Simulation summary

1. fcc Ir(111) / one sheet of 2H-MoS2 / fcc Ir(111) junction, listed from the bottom up, matched at 4:3:4 surface cells, strained by up to 0.7%, each crystal's close-packed rows turned from the last one's by 30° then 30°, the two leads aligned, taking the sheet's zigzag rows: r2SCAN+rVV10 (remark: an idealized interface) net Bader charge per area of the lower Ir 0.8 e/nm², net Bader charge per area of the 2H-MoS2 -1.6 e/nm², net Bader charge per area of the upper Ir 0.8 e/nm²
2. junction of face-centered cubic iridium (111) with IrAl(110) in the CsCl structure, listed from the bottom up, matched at 15:8 surface cells, strained by up to 1.9%, close-packed rows parallel: DFT-r2SCAN (remark: an idealized interface) net Bader charge per area of the lower Ir -4.9 e/nm², net Bader charge per area of the upper IrAl 4.9 e/nm²
3. the fcc Ir(111) / 4 atomic planes of rock-salt TaC(001) / fcc Ir(111) junction, listed from the bottom up, matched at 15:10:15 surface cells, strained by up to 2.4%, each crystal's close-packed rows turned from the last one's by 4° then 4°, the two leads aligned: DFT-r2SCAN (remark: an idealized interface) net Bader charge per area of the lower Ir -3.2 e/nm², net Bader charge per area of the TaC 5.5 e/nm², net Bader charge per area of the upper Ir -2.2 e/nm²
4. junction of face-centered cubic iridium (111) with Ru₂Al₃(110) in the Os₂Al₃ structure, listed from the bottom up, matched at 15:3 surface cells, strained by up to 2.1%, each crystal's close-packed rows turned from the last one's by 25°: DFT-r2SCAN (remark: an idealized interface) net Bader charge per area of the lower Ir -6.2 e/nm², net Bader charge per area of the upper Ru2Al3 6.2 e/nm²
5. fcc Ir(111) / 1 atomic plane of bcc W(110) / fcc Ir(111) junction, listed from the bottom up, matched at 15:14:15 surface cells, strained by up to 1.8%, each crystal's close-packed rows turned from the last one's by 11° then 11°, the two leads twinned: DFT-r2SCAN (remark: an idealized interface; a layer is distorted or partly rebuilt) net Bader charge per area of the lower Ir -5.9 e/nm², net Bader charge per area of the W 11.7 e/nm², net Bader charge per area of the upper Ir -5.9 e/nm²
6. fcc Ir(111) / Rh2Si-terminated MnP-type RhSi(101) junction, listed from the bottom up, matched at 12:3 surface cells, strained by up to 1.8%, close-packed rows parallel: DFT-r2SCAN (remark: an idealized interface) net Bader charge per area of the lower Ir -5.5 e/nm², net Bader charge per area of the upper RhSi 5.5 e/nm²
7. junction of face-centered cubic iridium (111) with RhAl(110) in the CsCl structure, listed from the bottom up, matched at 15:8 surface cells, strained by up to 1.6%, close-packed rows parallel: DFT-r2SCAN (remark: an idealized interface) net Bader charge per area of the lower Ir -5.8 e/nm², net Bader charge per area of the upper RhAl 5.8 e/nm²
8. junction of face-centered cubic iridium (111) with RuSi(110) in the CsCl structure, listed from the bottom up, matched at 13:7 surface cells, strained by up to 1%, close-packed rows parallel: DFT-r2SCAN (remark: an idealized interface) net Bader charge per area of the lower Ir -4.0 e/nm², net Bader charge per area of the upper RuSi 4.0 e/nm²
9. fcc Ir(111)–fcc Ir(111) contact with a bcc Nb(110) interlayer 4 monolayers thick, listed from the bottom up, matched at 6:5:6 surface cells, strained by up to 0.8%, each crystal's close-packed rows turned from the last one's by 19° then 19°, the two leads aligned: DFT-r2SCAN (remark: an idealized interface) net Bader charge per area of the lower Ir -6.2 e/nm², net Bader charge per area of the Nb 12.5 e/nm², net Bader charge per area of the upper Ir -6.2 e/nm²